Calculations on Ag2ZnIn2S5 (space group Cm) with HSE06+SOC yield an intrinsic S at 600 K of -656 μV K⁻¹.

Calculations on TaPtTe5 (space group Cmcm, orthorhombic) with r2SCAN+SOC (remark: The undoped crystal's own electrons and holes change the coefficient by 10 μV/K or more up to 10²¹ per cm³ at 300 K, up to 10²¹ at 600 K and up to 10²¹ at 900 K, and the second set's often at heavier doping and lower temperature too. Those values hang on the overlap, and on giving electrons and holes the same relaxation time. r2SCAN can close a real gap) yield a Seebeck coefficient Sa of the undoped material at 300 K of 5 μV K⁻¹, a Seebeck coefficient Sa of the undoped material at 600 K of 10 μV K⁻¹, a Seebeck coefficient Sa of the undoped material at 900 K of 15 μV K⁻¹ and a Seebeck tensor component Sbb at 300 K without doping of 22 μV K⁻¹.